First-principles data

Hf3TaC2N2 (space group R-3m) by r2SCAN → reflectance difference between polarizations at 532 nm 10 points
Hf2Zr2CN3 (space group R-3m) by r2SCAN → reflectance difference between polarizations at 532 nm 5 points